First-principles data

PBEsol+SOC run on potassium lithium phosphide KLi2P (No. 160) finished: calculated band-gap energy = 0.35 eV
HSE06+D3(BJ) run on hafnium tantalum selenide HfTaSe4 (No. 12) finished: calculated band-gap energy = 0.00 eV